DFT results

formula; space group; case; theory; remark; result
Ge5Si3; No. 156; [11-20] axis strained uniaxially by -0.8%; GFN1-xTB (tight binding); without LO-TO splitting; top optical phonon 435 cm-1
Zr5CN4; No. 12; +1.6% biaxial strain parallel to (100), zero out-of-plane strain; r²SCAN; -; "mean distance to the nearest neighbour 2.298 Å; shortest distance from Zr to its first shell of neighbours 2.282 Å; longest distance from Zr to its first shell of neighbours 2.378 Å"
Cu6InBi; Pmm2; -1.5% biaxial strain in the (001) plane; PBE; -; volume 15.5 Å³/atom
TiNbO4; I-4m2; +3.6% biaxial strain in the (001) plane, other dimensions held; CHGNet 0.3.0 (machine-learned potential); -; "energy relative to the unstrained cell 30.72 meV/atom; mean in-plane stress, positive in tension 9.921 GPa"
Mg2SiGeO6; Cm; -; SevenNet-l3i5 (machine-learned potential); -; energy of formation -2.44 eV/atom
CoNi3; No. 123; -; EAM (force field); -; lowest optical phonon at the zone centre (negative if imaginary) 196.2 cm⁻¹
ReSSe; No. 186; at 3 gigapascals; r²SCAN; doubtful: the k-mesh, or the interpolation on it, may be too coarse; density of states within about 0.2 eV of the Fermi level 0.673 states/eV per atom
GaBN2; P-6m2; -; SCAN; -; calculated band gap 1.59 eV